DFT results

r²SCAN gives Mg4CuSe5 (Immm) a heat of formation of -1.13 eV atom⁻¹.
SCAN+rVV10 predicts that LaTeO (Cmce) (remark: doubtful: it includes the strain energy of another functional's geometry) has a heat of formation of -2.67 eV atom⁻¹.
vdW-DF2 predicts that Ag4Au4Sn (Imm2) has a heat of formation of -0.02 eV atom⁻¹.
r²SCAN predicts that In3GaAl2P3Sb2As (R3) has a heat of formation of -0.29 eV atom⁻¹.
MS-PBEl gives TiNbMo2 (Fm-3m) (remark: doubtful: it includes the strain energy of another functional's geometry) a heat of formation of -0.09 eV atom⁻¹.
HSE06+D3(BJ) gives Ti2Sn3S6Se4 (C2/m) (remark: doubtful: it includes the strain energy of another functional's geometry) a heat of formation of -0.79 eV atom⁻¹.
GGA-PBEsol predicts that CuSnBiSe3 (P21/m) has a heat of formation of -0.30 eV atom⁻¹.
r²SCAN predicts that Pt5Cu (P4/mmm) has a heat of formation of -0.05 eV atom⁻¹.
r2SCAN+D3(BJ)-ATM+SOC predicts that CdHg6SeTe2S4 (Cm) (remark: doubtful: it includes the strain energy of another functional's geometry) has a heat of formation of -0.31 eV atom⁻¹.
PET-OMat-S (machine-learned potential) predicts that La6CoSn2 (P-62m) has a heat of formation of -0.45 eV atom⁻¹.
GAM predicts that Sn6GaBi (P4/mmm) (remark: doubtful: it includes the strain energy of another functional's geometry) has a heat of formation of -0.04 eV atom⁻¹.
r2SCAN+D3(BJ)-ATM+SOC predicts that La6RhSn2 (P-62m) (remark: doubtful: it includes the strain energy of another functional's geometry) has a heat of formation of -0.68 eV atom⁻¹.
HSE predicts that CsPS3 (Immm) has a heat of formation of -0.79 eV atom⁻¹.
r²SCAN predicts that Nb3B4 (Immm) has a heat of formation of -0.84 eV atom⁻¹.
PET-OMAD-S (machine-learned potential) gives orthorhombic magnesium tin nitride a heat of formation of -0.46 eV atom⁻¹.
r²SCAN gives Y3InIr4O14 (R-3m) a heat of formation of -2.06 eV atom⁻¹.